When Sn on N's site in InAlN2 (space group Pna21) is calculated with the study of a defect (r2SCAN, against HSE06's band edges), the ΔH_f of the defect at E_F = E_VBM + E_g/2 on its energetically preferred site, in its most favorable growth limit is 6.39 eV.